Calculated properties

1. monoclinic Al2Zn2S5 [P2_1], hole transport: r²SCAN + spin-orbit coupling peak relaxation-time-normalized power factor at 300 K 6.9 ×10¹⁰ W/(m K² s), peak relaxation-time-normalized power factor at 600 K 15 ×10¹⁰ W/(m K² s), peak relaxation-time-normalized power factor at 900 K 21 ×10¹⁰ W/(m K² s)